Computed values

Calculations on Sn2TiS4Se2 [P3m1] with rev-vdW-DF2 yield a V/N of 22.8 Å^3/atom.